According to DFT-PBEsol, a (11-20)-oriented CoNiAs2 surface [P-3m1, no. 164] (slab thickness = 7.2 Å) has an E_vac − E_F of 5.03 eV. According to DFT-PBE, a (10-10)-oriented Fe2P-type Pt2Ge surface (slab thickness = 11.8 Å) has an E_vac − E_F of 5.00 eV. At the DFT-r2SCAN level, a (001)-oriented Ta2NbGe6 surface [C222, no. 21] (slab thickness = 13.6 Å) shows an E_vac − E_F of 4.45 eV. At the DFT-PBE level, a (100)-oriented Ni3Fe surface [I4/mmm, no. 139] (slab thickness = 3.5 Å) shows an E_vac − E_F of 4.71 eV. At the DFT-PBEsol level, a (100)-oriented Cu2NiSn surface [Pmmn, no. 59] (slab thickness = 8.6 Å) shows an E_vac − E_F of 4.76 eV. At the DFT-PBEsol level, a (110)-oriented slab of ordered Sc0.5In0.5N (approx. thickness: 9 Å, orientation: {100} (parent cubic basis), substitution: Ga for outermost Sc) (remark: doubtful) shows an E_vac − E_F of 4.61 eV. According to DFT-PBEsol, a (010)-oriented MnP-type PdGe surface [Pnma, no. 62] (slab thickness = 3.6 Å) has an E_vac − E_F of 4.81 eV. According to DFT (LDA), a (0001)-oriented WSiGe surface [P3212, no. 153] (slab thickness = 8.9 Å) has an E_vac − E_F of 4.59 eV. According to optB88-vdW, a Cl atom occupying a Se lattice site (ClSe) (next to 1 Mo and 2 Ta) in a sheet of TaMoSe4 (substitution level 1/24) (remark: doubtful) has an E_vac − E_F of 5.63 eV. According to DFT-r2SCAN, the (001) surface of Ti3O5 [Cmcm] (9.7 Å film) has an E_vac − E_F of 2.98 eV. According to DFT-PBE, a (10-10)-oriented slab of PdTe2 (thickness of about 11 Å, with substitution of the outermost Te by S) has an E_vac − E_F of 5.25 eV. According to DFT (LDA), a (001)-oriented Ta2NbC3 surface [Immm, no. 71] (slab thickness = 19.0 Å) has an E_vac − E_F of 4.50 eV.